First-principles data

When SrCaAs2 (P-62m) is calculated with r2SCAN, of the electrons alone, at long wavelengths, the birefringence is 0.786 and the n is 2.776.
When As1 Ge1 Se1 (Amm2) is calculated with r2SCAN, of the electrons alone, the birefringence is 0.496 and the n is 3.010.
When As1 Lu1 Ni1 (F4̄3m) is calculated with r2SCAN, of the electrons alone, at long wavelengths, the birefringence is 0.000 and the n is 4.050.
When Ba2 S6 Ti1 Zr1 (I4/m) is calculated with r2SCAN, of the electrons alone, at long wavelengths, the birefringence is 0.050 and the n is 3.386.
When I4 Pb1 Sr1 (Pmc2₁) is calculated with r2SCAN, of the electrons alone, the birefringence is 0.119 and the n is 2.357.
We ran r2SCAN, of the electrons alone on Au1 Cu1 H2 S2 (P2/c) and found that its birefringence is 0.528 and its n is 2.395.
We ran HSE06, of the electrons alone, at long wavelengths on F6 In1 K2 Na1 (Fm3̄m) and found that its birefringence is 0.000 and its n is 1.390.
When As3 Hg2 I1 (C2/c) is calculated with r2SCAN, of the electrons alone, at long wavelengths, the birefringence is 0.498 and the n is 3.679.